Simulation summary

| Compound | Symmetry | System | Theory | Remark | Surface energy [J/m²] |
|---|---|---|---|---|---|
| Ta5Mo intermetallic | No. 65 | (010) surface, 20.8 Å film | EAM (force field) | - | 2.06 |
| lithium calcium cobalt hydride (LiCaCoH6) | No. 216 | (110) surface, 4.7 Å film | PBEsol | - | 0.58 |
| (100) LaNiGeN surface | No. 129 | 7.6 Å film | r2SCAN+rVV10 | - | 1.60 |
| scandium rhodium arsenide (ScRhAs) | No. 189 | (10-10) surface, 5.7 Å film | r2SCAN+SOC | doubtful: it includes the strain energy of another functional's geometry | 1.70 |
| SrNiCu2 intermetallic | No. 160 | (11-20) surface, 6.2 Å film | HSE06 | doubtful: it includes the strain energy of another functional's geometry | 0.99 |
| Sn2HgBi2 | P4/mbm | (100) surface, 12.9 Å film | vdW-DF-cx | - | 0.46 |
| (110) plutonium monobismuthide surface | No. 225 | 8.9 Å film | BEEF-vdW | not the ground state; doubtful: it includes the strain energy of another functional's geometry | 0.83 |
| cadmium zinc sulfide (CdZn3S4) | No. 8 | (010) surface, 7.7 Å film | PBEsol | - | 0.42 |